DFT results

BaHCl, (100) film, ~9 Å thick, outermost Ba replaced by Pb; RPBE; electron affinity: 2.63 eV
tetragonal ordered In0.2Ga0.8As(100) surface (I-4), film 13.7 angstroms in thickness; PBEsol; electron affinity: 4.25 eV
CrOCl, sheet; LDA; electron affinity: 4.97 eV
rhombohedral cadmium tin phosphide CdSnP2(11-20) surface (R3m), film 4.2 angstroms in thickness; PBEsol; electron affinity: 4.20 eV [measured: CdSnP2 (chalcopyrite, I-42d): electron affinity 4.41 eV]